Calculated properties

At the r2SCAN level, a silicon antisite on the carbon site (SiC) in 4H-silicon carbide in P6₃mc (4H phase, q = 0, C lattice site with 4 C–Si distances of 1.89 Å) (remark: such values missed their lab check) shows a ΔEB(C 1s) relative to the perfect crystal (initial state, mean of 5 atoms 3.1 Å from the defect centre) of 0.00 eV, a ΔEB(C 1s) relative to the perfect crystal (initial state, mean of 5 atoms 3.2 Å from the defect centre) of 0.01 eV and a C 1s binding energy shift relative to defect-free bulk in the initial-state approximation (single atom 5.0 Å from the defect centre) of 0.10 eV.